Computed values

compound  system  theory  remark  shortest bond length Ru-H [Å]  longest bond length Ru-H [Å]  shortest bond length Ru-Ru [Å]  longest bond length Ru-Ru [Å]  bond length Ru-Si (to the adsorbate) [Å]
1 ML H(fcc)/Ru(0001)  surface Ru atom (bonded to 3 H and 9 Ru, and to Si of the adsorbate; 0.2 Å above the adsorbate-free surface's top heavy atom) beside intact adsorbed SiCl2, coverage 0.99 per nm²  r²SCAN+rVV10  a bond of the surface opens  1.68  1.84  2.69  2.78  2.49